{"formula": "IrCo3", "sg": "P-6m2", "case": "(11-20) surface, 3.9 Å film", "xc": "PBEsol+DMFT", "long-time d-shell moment in the paramagnet (maximum over sites) [μB]": 1.572, "largest equal-time local magnetic moment of any d shell [μB]": 1.873, "mass enhancement m*/m": 3.680}